| Formula | Symmetry | Theory | D(E_F) [per eV per atom] |
|---|---|---|---|
| Sc-Pd-Au compound Sc11Pd4Au9 | Cmmm | r2SCAN | 0.61 |
| Mg-In compound Mg7In | I4/mmm | r2SCAN | 0.36 |
| calcium zinc germanide Ca2ZnGe | P21/m | r2SCAN | 0.066 |
| hafnium niobium carbide Hf3NbC4 | R-3m | r2SCAN | 0.23 |
| Sc-Ta-Al compound Sc3TaAl8 | R3m | r2SCAN | 0.37 |
| La-Ni-Pd-Al compound LaNiPdAl | P-3m1 | r2SCAN | 0.54 |
| Ti-Al compound Ti5Al | Cmmm | r2SCAN | 0.80 |
| Sr-Mg-Ir compound SrMg5Ir2 | Immm | r2SCAN | 0.35 |
| LaCu9Sn4 | I4/mcm | r2SCAN | 0.23 |
| MnSb2O6 | C2/m | r²SCAN+U | 0.12 |
| zirconium tantalum silicide ZrTaSi | Pnma | r2SCAN | 0.53 |
| Eu-Zn-Al compound Eu2ZnAl7 | P4mm | r2SCAN | 0.25 |
| Sr-Pd-In compound Sr8PdIn2 | C2/m | r2SCAN | 0.67 |
| yttrium rhodium palladium boride YRhPd2B | P4/mmm | r2SCAN | 0.67 |
| Zr-Cu-Al compound ZrCu3Al2 | P6/mmm | r2SCAN | 0.47 |
| Ca-Pt-Sn compound CaPt2Sn2 | P21/m | r2SCAN | 0.39 |